AM05 predicts that W3S8O (#65) has a near-Fermi-level density of states (DOS, window half-width ≈ 0.4 eV) of 0.542 states/eV per atom.
GGA-PBEsol predicts that SnSi5C6 (#157) has a transverse elastic wave velocity in the polycrystal of 6.261 km s⁻¹ and a Debye characteristic temperature from elastic data of 920.9 K.